Simulation summary

crystal & space group & experimental value & theory & formation enthalpy [eV/atom] \\
\hline
CsNaAu2 & P4/mmm & - & PET-OMat-S (machine-learned potential) & -0.27 \\
ZnSiO3 & Imm2 & ZnSiO3 (phase not stated): formation enthalpy -2.6171 eV/atom (298 K) & DFT (PBEsol) & -2.20 \\